PBEsol+SOC predicts that the (11-20) surface of Ce2O2S in P-3m1 (7.8 Å film) has a work function of 2.14 eV.

PBEsol predicts that a (111) slab of Pt (about 9 Å thick, with Pd for the outermost Pt) has a work function of 5.30 eV.